{"formula": "PdYSi", "sg": "P4/nmm", "xc": "r2SCAN", "D_calc [g/cc]": 6.34, "E_coh [eV per atom]": 5.19, "total density of states (TDOS) at EF [per eV per atom]": 1.031}
{"formula": "Pr2Li7C", "sg": "P4/nmm", "xc": "r2SCAN+rVV10", "D_calc [g/cc]": 2.46, "decomposition energy (negative if stable) [meV/atom]": 58, "total density of states (TDOS) at EF [per eV per atom]": 0.55}
{"formula": "LiCo4Se4", "sg": "Pmm2", "xc": "r2SCAN", "D_calc [g/cc]": 5.35, "decomposition energy (negative if stable) [meV/atom]": 101, "E_coh [eV per atom]": 3.77, "total density of states (TDOS) at EF [per eV per atom]": 0.42}
{"formula": "BiEuO4", "sg": "C2/c", "xc": "r2SCAN+rVV10", "D_calc [g/cc]": 8.73, "decomposition energy (negative if stable) [meV/atom]": 14, "E_coh [eV per atom]": 4.71}